DFT results

- MoC (P-6m2): RPBE on rescaled r²SCAN geometries formation energy -0.18 eV/atom [experimental value: formation enthalpy = -8.4 kJ/mol (simple hexagonal, 298 K)]
- Si segregant at the Σ3 (111)[1-10] STGB in bcc Mo, substitutional at a Mo site 1.9 Å from the GB plane, one solute per 0.69 nm²: DFT-r2SCAN (remark: this method missed its lab check) segregation energy from a substitutional site in bulk Mo (negative if bound) -0.10 eV
- PH3 adsorbed on bare Rh(111), coverage 1.01 per nm², intact: RPBE (remark: at best metastable, as a reacted form is lower in r2SCAN+rVV10) shortest bond from adsorbate P to surface Rh 2.23 Å
- otherwise Cl-covered Ge(001)-2×1, reaction SiH3CH3(g) → SiH2CH3* + H* (dissociative adsorption) at the two atoms of one dimer (bare Ge and bare Ge), 2.56 nm² cell: transition-state theory on HSE06-D3(BJ)//r²SCAN+rVV10 with a ωB97M-V cluster correction (remark: r2SCAN+rVV10 missed its lab check on barriers) log10 of the rate of crossing the barrier in s⁻¹ (from the gas at 1 Torr, per free site, 300 °C) 1.6, log10 of the rate of crossing the barrier in s⁻¹ (from the gas at 1 Torr, per free site, 400 °C) 1.6, log10 of the rate of crossing the barrier in s⁻¹ (from the gas at 1 Torr, per free site, 500 °C) 1.7, log10 of the rate constant of crossing the barrier in s⁻¹ (from the adsorbed state, 300 °C) 4.4, log10 of the rate constant of crossing the barrier in s⁻¹ (from the adsorbed state, 400 °C) 5.6, log10 of the rate constant of crossing the barrier in s⁻¹ (from the adsorbed state, 500 °C) 6.6
- isolated neutral He–Cs diatomic system, lowest electronic state found, relative to the separated-atom limit: scalar-relativistic CCSD(T) (remark: not checked against measurements) interaction energy (0.45 Å apart) 367.4 eV, interaction energy (0.5 Å apart) 283.4 eV, interaction energy (0.6 Å apart) 174.3 eV, interaction energy (0.7 Å apart) 109.9 eV, interaction energy (0.8 Å apart) 71.28 eV, interaction energy (0.9 Å apart) 47.94 eV
- complexation equilibrium [Hg(H2O)6]²⁺ + C3H2O4²⁻ ⇌ [Hg(C3H3O4)(OH)(H2O)2] + 3 H2O in water, ligand, in any protonation state: malonate: ωB97M-V/SMD//B3LYP-D4 with 12 explicit outer waters (remark: this method missed its lab check; the method's mean absolute error on like measurements is 1.8 log units) log10 of the binding constant at 25 °C 2.2, standard Gibbs energy of reaction at 25 °C -12.8 kJ/mol
- Cu (Fm-3m), Mo-S complex formed by replacing two Cu atoms with one Mo and one S, separated by 4.53 Å, their lattice sites by 4.37 Å, 2 host atoms adjacent to both, 108-site supercell: RPBE on rescaled r²SCAN geometries (remark: the same calculation in r2SCAN missed its lab check on indium's pairs in Cu and Ag; the interaction reaches far, so further shells and periodic images may matter) binding energy (positive if they attract) 0.103 eV
- amorphous Ga-Zn oxide (Ga:Zn = 1:2), O atom (bonded to 4 Zn; 2.81 Å from the defect) at interstitial H (charge +1; as a hydroxyl; nearest metals Zn at 2.5 Å, Zn at 2.5 Å, Zn at 2.5 Å, Zn at 2.9 Å and Ga at 2.9 Å): LAK on r²SCAN geometries (remark: such values missed their lab check; a learned potential made the glass; the sign means little, as η is near 1) quadrupole coupling C_Q of ¹⁷O -2.11 MHz
- ordered Si0.5Ge0.5 (F-43m), knocked-on silicon atom, [-1 -0.72 0.65] recoil in a 144-atom cell at 0 K, 4-fold Ge coordination, launched 11° from the vector to a bonded neighbour, initial line of flight passing 0.5 Å from the Ge atom 2.4 Å ahead: r²SCAN molecular dynamics (remark: not checked against measurements; from the kinematics of one head-on collision with a free atom) minimum Xe ion energy to give the threshold recoil (for any lasting damage) 33.9 eV, minimum electron energy to give the threshold recoil (for any lasting damage) 209 keV
- clean Ge(001)-(2×1), reaction Sb (adatom) + Ge (top layer) → Sb (top layer) + Ge (adatom) (an adatom's exchange into the top layer), 2.56 nm² supercell: RPBE//r²SCAN+rVV10 (remark: not checked against measurements) reaction energy -0.31 eV
- clean RuAl(110) surface, Ru atom (bonded to 7 C, and to 2 Al of the surface) of intact adsorbed tricarbonyl(1,3-cyclohexadiene)ruthenium, surface coverage 1.00 nm⁻²: r²SCAN ΔSCF on r²SCAN+rVV10 geometries (remark: its lab check passed, but had no case like this; its calibration, in a metal, may not carry over; less sure for a transition metal in a compound) core-level Ru 3d5/2 binding energy (from the Fermi level, calibrated to one measured line) 280.28 eV
- m-ZrO2 (-111) slab in vacuum (P21/c, 6 cation layers), after adsorption of 2 H2O per 44 Å² on each of the two surfaces: r²SCAN+rVV10 (remark: not checked against measurements; sensitive to the arrangement of H) magnitude of the difference between its faces' vacuum levels 0.00 eV, change in ionisation energy from the bare film (from the bulk band edge, mean of both faces) -0.54 eV